Task: estimate the r2SCAN+rVV10 result for a surface In atom (bonded to 5 O, and to O of the adsorbate; 1.0 Å below the adsorbate-free surface's top heavy atom; one of 3 alike) beside reacted H2O2 (split into HO2 (on In) and H (on O)) on bare (111) slab of bixbyite-phase In2O3 (adsorbed at a surface density of 0.56 × 10¹⁴ per cm²) (remark: other products may be lower).
Answer: shortest In-O bond distance 2.13 Å, largest bond length d(In–O) 2.26 Å and In(surface)-O(adsorbate) bond distance 2.40 Å